{"compound": "PbSi5C3Ge3", "space_group": "P3m1", "method": "GFN1-xTB (tight binding)", "electronic density of states near the Fermi level (within about 0.4 eV) [states/eV per atom]": 0.111, "Voigt–Reuss–Hill shear modulus [GPa]": 43.93, "Hill-averaged Young's modulus [GPa]": 115.6, "elastic modulus C11 [GPa]": 166.7, "elastic modulus C12 [GPa]": 68.70, "elastic modulus C13 [GPa]": 63.37}
{"compound": "B3N2Sb", "space_group": "C2/m, monoclinic", "method": "rev-vdW-DF2", "electronic density of states near the Fermi level (within about 0.4 eV) [states/eV per atom]": 0.101}
{"compound": "Ti3C2Ge MAX phase", "system": "-3% strain along the [1-100] axis, no transverse cell relaxation", "method": "r2SCAN", "electronic density of states near the Fermi level (within about 0.4 eV) [states/eV per atom]": 0.295}
{"compound": "Pb2CGe", "space_group": "P3m1", "system": "at 1 GPa", "method": "rev-vdW-DF2", "electronic density of states near the Fermi level (within about 0.4 eV) [states/eV per atom]": 0.382}
{"compound": "Sn2Si4C3Ge3", "space_group": "P3m1", "method": "rev-vdW-DF2", "electronic density of states near the Fermi level (within about 0.4 eV) [states/eV per atom]": 0.175}
{"compound": "MoCoNi2", "space_group": "Pmmm, orthorhombic", "method": "rev-vdW-DF2", "remark": "not the ground state", "electronic density of states near the Fermi level (within about 0.4 eV) [states/eV per atom]": 1.328, "largest atomic spin magnetic moment [μ_B]": 0.697}
{"compound": "Zr2Ni8AgGa", "space_group": "R3m, rhombohedral", "method": "PBEsol", "electronic density of states near the Fermi level (within about 0.4 eV) [states/eV per atom]": 0.775}
{"compound": "Ag3NbSe4", "space_group": "Imm2, orthorhombic", "method": "PBE", "electronic density of states near the Fermi level (within about 0.4 eV) [states/eV per atom]": 0.310}